Calculated properties

Within r2SCAN+rVV10, the etch step (*F)(*PH)GaF2 → the surface without it + GaF3(g) (GaF3 leaving; once the site has reacted with 3 HF) on bare GaP(110) (1.25 nm² cell) (remark: it's only for a move to another site; the saddle may be that of another motion) is found to have a Ga-P separation at the saddle point (bond broken in the reaction) of 2.64 Å, a F-Ga separation at the saddle point (bond broken in the reaction) of 3.49 Å and a lower bound on the imaginary frequency of the transition state of 32 cm-1.